With PBEsol, we obtain for Nb2Rh2InSb (I-42d) (remark: without LO-TO splitting) a highest-frequency Γ mode without LO–TO splitting of 238 cm^-1.
With PBEsol, we obtain for In2Pd6Sc (P-62m) (remark: without LO-TO splitting) a highest-frequency Γ mode without LO–TO splitting of 255 cm^-1.
Calculations on Mo5W4Al (P4/mmm) with PET-OMAD-S (machine-learned potential) (remark: without LO-TO splitting) yield a highest-frequency Γ mode without LO–TO splitting of 322 cm^-1.
With PBEsol, we obtain for AgHg2InS4 (Pmn21) (remark: without LO-TO splitting) a highest-frequency Γ mode without LO–TO splitting of 309 cm^-1.
With PET-OMAD-S+D3(BJ) (machine-learned potential), we obtain for C28H16S2 (P21/c) (remark: without LO-TO splitting) a highest-frequency Γ mode without LO–TO splitting of 3136 cm^-1.
Calculations on AgGe2P3 (Imm2) with PBEsol (remark: without LO-TO splitting) yield a highest-frequency Γ mode without LO–TO splitting of 393 cm^-1.
With GFN1-xTB (tight binding), we obtain for a sheet of NbS2 (-1% uniaxial strain in its plane, at right angles to a shortest lattice vector) (remark: without LO-TO splitting) a highest-frequency Γ mode without LO–TO splitting of 360 cm^-1.
With PET-MAD-S 1.6+D3(BJ) (machine-learned potential), we obtain for Rb2Li2ZrSe4 (C222) (remark: without LO-TO splitting) a highest-frequency Γ mode without LO–TO splitting of 429 cm^-1.
Calculations on PdCoSi4 (P4/mmm) with r²SCAN (remark: without LO-TO splitting) yield a highest-frequency Γ mode without LO–TO splitting of 397 cm^-1.
Calculations on SrYMg4Pt2 (Amm2) with MACE-MPA-0 (machine-learned potential) (remark: without LO-TO splitting) yield a highest-frequency Γ mode without LO–TO splitting of 247 cm^-1.
With r²SCAN, we obtain for B2 YMg (remark: without LO-TO splitting) a highest-frequency Γ mode without LO–TO splitting of 230 cm^-1.
Calculations on ZnKRbS (F-43m) with PBEsol (remark: without LO-TO splitting) yield a highest-frequency Γ mode without LO–TO splitting of 129 cm^-1.
With PBEsol, we obtain for AuLiF2 (R-3m) (remark: without LO-TO splitting) a highest-frequency Γ mode without LO–TO splitting of 491 cm^-1.
Calculations on Co2Zr (Fd-3m) with MACE-MPA-0 (machine-learned potential) (remark: without LO-TO splitting) yield a highest-frequency Γ mode without LO–TO splitting of 278 cm^-1.
With MACE-MPA-0 (machine-learned potential), we obtain for Cr2LaSi2 (I4/mmm) (remark: not the ground state; doubtful: it relaxed to a cell whose proportions differ from the given one's by over 8%; without LO-TO splitting) a highest-frequency Γ mode without LO–TO splitting of 305 cm^-1.
Calculations on As4Te2S (R-3m) with PET-OMat-S+D3(BJ) (machine-learned potential) (remark: doubtful: it relaxed to a cell whose proportions differ from the given one's by over 8%; without LO-TO splitting) yield a highest-frequency Γ mode without LO–TO splitting of 242 cm^-1.
Calculations on Fe2AuPdNi4 (P4/mmm) with LDA (remark: without LO-TO splitting) yield a highest-frequency Γ mode without LO–TO splitting of 261 cm^-1.
Calculations on CaGeAs2O8 (C2/m) with SevenNet-l3i5 (machine-learned potential) (remark: without LO-TO splitting) yield a highest-frequency Γ mode without LO–TO splitting of 896 cm^-1.
Calculations on CoMoTaTi (Imm2) with PBEsol (remark: without LO-TO splitting) yield a highest-frequency Γ mode without LO–TO splitting of 282 cm^-1.
Calculations on Al3Au5 (P4/mmm) with MACE-MPA-0 (machine-learned potential) (remark: without LO-TO splitting) yield a highest-frequency Γ mode without LO–TO splitting of 243 cm^-1.
Calculations on PdCa4O6 (R-3c) with PBEsol (remark: without LO-TO splitting) yield a highest-frequency Γ mode without LO–TO splitting of 590 cm^-1.
With r²SCAN, we obtain for NiPd2CoFe4 (I4/mmm) (remark: without LO-TO splitting) a highest-frequency Γ mode without LO–TO splitting of 300 cm^-1.
Calculations on CuAg8 (P-3m1) with EAM (force field) (remark: without LO-TO splitting) yield a highest-frequency Γ mode without LO–TO splitting of 199 cm^-1.
Calculations on Co3Ag4Cu (P2/m) with EAM (force field) (remark: without LO-TO splitting) yield a highest-frequency Γ mode without LO–TO splitting of 233 cm^-1.